First-principles data

[DFT (r2SCAN)] YNiSn in Pnma, No. 62: Y 4d PDOS at E_F (states/eV/Y atom) = 0.55, Ni 3d PDOS at E_F (states/eV/Ni atom) = 0.51, Sn 5s PDOS at E_F (states/eV/Sn atom) = 0.020, Sn 5p PDOS at E_F (states/eV/Sn atom) = 0.38
[DFT (r2SCAN)] CaPdAlGe2 in I-4m2: Ca 3d PDOS at E_F (states/eV/Ca atom) = 0.18, Pd 4d PDOS at E_F (states/eV/Pd atom) = 0.18, Al 3p PDOS at E_F (states/eV/Al atom) = 0.074, Ge 4s PDOS at E_F (states/eV/Ge atom) = 0.027, Ge 4p PDOS at E_F (states/eV/Ge atom) = 0.23
[DFT (r2SCAN)] ScHf₂AgN in P4/mmm, No. 123: Sc 3d PDOS at E_F (states/eV/Sc atom) = 0.47, Hf 5d PDOS at E_F (states/eV/Hf atom) = 0.54, Ag 4d PDOS at E_F (states/eV/Ag atom) = 0.11, N 2p PDOS at E_F (states/eV/N atom) = 0.037
[DFT (r2SCAN)] TiTaPd₄ in P4/mmm, No. 123: Ti 3d PDOS at E_F (states/eV/Ti atom) = 0.52, Ta 5d PDOS at E_F (states/eV/Ta atom) = 0.47, Pd 4d PDOS at E_F (states/eV/Pd atom) = 0.092